Calculated properties

| Formula | Space group | Theory | Result |
|---|---|---|---|
| Rh5Ga2As (rhodium gallium arsenide) | Pbam | r2SCAN | density 10.85 g/cm³; energy above competing phases 12 meV/atom; cohesive energy 5.02 eV/atom; states at Fermi level 0.67 per eV per atom |
| Ca2SbI | R-3m | r2SCAN+rVV10 | density 4.00 g/cm³; energy above competing phases 14 meV/atom; cohesive energy 3.65 eV/atom |